Computed values

| Formula | Symmetry | Theory | Remark | Maximum zone-center phonon frequency (no LO-TO splitting) [cm^-1] |
|---|---|---|---|---|
| scandium manganese germanide (ScMnGe) | P4/nmm | PBEsol | without LO-TO splitting | 288 |